First-principles data

## alpha-quartz SiO2, nitrogen-on-oxygen substitution neighboring a gallium-on-silicon substitution, charge +1, spin 1/2, about C1 symmetry, nucleus: N with 1 O at 1.33 Å, 1 Si at 1.82 Å and 1 Ga at 1.95 Å, part of the defect and with the most spin
PBEsol on HSE06 geometries results
¹⁴N isotropic hyperfine coupling constant: 24.6 MHz
¹⁴N dipolar HFCC A_dip (A∥ = A_iso + 2A_dip): 31.9 MHz
quadrupolar coupling constant CQ for nitrogen-14: 4.90 MHz
spin-up minus spin-down electron count in the atom's Voronoi cell: 0.612 electrons

## monoclinic HfO2 in P21/c, vacant oxygen site neighboring a nitrogen-on-oxygen substitution, in the lowest-energy configuration along its migration path
r²SCAN results
remark: a rival form or path lies close; not checked against measurements
lowest principal value of the elastic dipole tensor for q = -1, EF = E_VBM (positive = expansive): -1.5 eV
second-largest principal value of the elastic dipole tensor Pij at q = -1 with the Fermi level at the valence band edge (positive sign for expansion): -0.5 eV
largest elastic dipole eigenvalue at charge -1, Fermi energy at the valence-band maximum (positive if the lattice expands): 4.8 eV

## (2×1)-reconstructed Si(100) surface with one Si–OH and one Si–H per dimer, all Si–OH on the same side of the row, Cl atom (bonded to Hf; one of 4 alike) of intact adsorbed HfCl4, adsorbed at an areal density of 0.85/nm²
r²SCAN ΔSCF on r²SCAN+rVV10 geometries results
remark: not checked against measurements
Cl 2p3/2 CLS vs. Hf-bonded Cl in gas-phase HfCl4: -3.17 eV
initial-state Cl 2p3/2 chemical shift referenced to Hf-bonded Cl in the free HfCl4 molecule: -1.66 eV
final-state effect on the Cl 2p3/2 core-electron binding energy shift from Cl bonded to Hf in gaseous HfCl4: -1.51 eV

## a-InGaZnO (In:Ga:Zn = 2:1:3), Zn atom (bonded to 4 O and 1 H; to 4 O without the defect; 1.99 Å from the defect) at interstitial H (charge -1; as H on metal; nearest metals Ga at 1.7 Å, Zn at 2.0 Å, Zn at 2.4 Å, Zn at 2.8 Å and Zn at 3.2 Å)
r²SCAN results
remark: not checked against measurements; a learned potential made the glass; usually not the lowest form at this charge; without the cell's charged background, about 0.2 eV higher per unit of positive charge; with the core hole its sign may differ
ΔEB(Zn 1s, initial state) with respect to the pristine-film Zn average: -0.22 eV
initial-state contribution to the Zn 1s binding energy shift, referenced to the same atom with no defect present: -0.07 eV